DFT results

Within r2SCAN meta-GGA, the (010) Ag2 O11 Te4 surface (space group P-1, no. 2) (2 O termination above O, from the bulk band edges) is found to have an ionization energy of 6.30 eV.

The (001) surface of K2Cu3(SeO3)4 (space group P-1) (ending in Se over 2 O, from the bulk band edges) was studied in r2SCAN meta-GGA, where its ionization energy equals 6.09 eV.

the (001) Au1 Ga1 Mg2 Se4 surface (space group I-42m, no. 121) (a half layer of Mg termination above 2 Se, from the bulk band edges) was studied in HSE06 hybrid DFT, where its ionization energy equals 6.93 eV.

The (100) surface of Co(OH)2 (space group C2/m) (ending in OH over Co, from the bulk band edges) was studied in HSE06 hybrid DFT, where its ionization energy equals 4.64 eV.

Within r2SCAN meta-GGA, the (010) surface of BaSbF5 (space group Pbcm) (ending in 2 F over Sb, from the bulk band edges) is found to have an ionization energy of 7.23 eV.

Within HSE06 hybrid DFT, the (001) brannerite-type magnesium metavanadate surface (space group C2/m, no. 12) (O termination above V, from the bulk band edges) is found to have an ionization energy of 8.13 eV.

the (110) Ba3 In2 O11 Zn5 surface (space group F-43m, no. 216) (ZnO2 (out of Zn3InO6) termination above 2 Ba, O, Zn2InO4 (out of Zn3InO6) and Ba2Zn4In2O8, from the bulk band edges) was studied in HSE06 hybrid DFT, where its ionization energy equals 6.10 eV.

the (10-11) Ba1 O8 V2 Zn2 surface (space group P-3, no. 147) (O termination above Zn, from the bulk band edges) was studied in r2SCAN meta-GGA, where its ionization energy equals 7.05 eV.

the (110) HT-clinoenstatite magnesium metasilicate surface (O termination above Mg, from the bulk band edges) was studied in HSE06 hybrid DFT, where its ionization energy equals 8.75 eV.

the (210) Al1 Ga3 P4 surface (space group P-43m, no. 215) (a half layer of GaAl termination above 2 P, from the bulk band edges) was studied in HSE06 hybrid DFT, where its ionization energy equals 5.72 eV.

The (110) surface of Cs2YbCl4 (space group I4/mmm) (ending in half a plane of Cl over Cs2YbCl2, from the bulk band edges) was studied in r²SCAN+rVV10, where its ionization energy equals 3.06 eV.

the (211) CsCl-type barium selenide surface (BaSe termination above BaSe, from the bulk band edges) was studied in r²SCAN+rVV10, where its ionization energy equals 4.20 eV. Experimentally, BaSe (cubic, Fm-3m) has an ionisation energy of 4.7 eV (298 K, photoelectric threshold).